r2SCAN+rVV10+SOC gives Sb substituting for Si (next to 2 Ag and 1 Si) in Y3Ag2Si4 (space group C2/m) (1 in 12) an electronic density of states near the Fermi level (within about 0.4 eV) of 0.343 states/eV per atom. r2SCAN meta-GGA gives a neutral In-on-Hf antisite defect (In_Hf) in HfRu₂In (space group P4/mmm) (32-site supercell) an electronic density of states near the Fermi level (within about 0.4 eV) of 0.647 states/eV per atom. DFT-LDA predicts that an Ir dopant on an Al site (Ir_Al) in B2 CoAl (space group Pm-3m) (1 of 16 replaced) has an electronic density of states near the Fermi level (within about 0.4 eV) of 0.692 states/eV per atom. AM05 gives Ti substituting for Y in ThSi2-type YSi2 (space group I41/amd) (1 in 10) an electronic density of states near the Fermi level (within about 0.4 eV) of 0.469 states/eV per atom.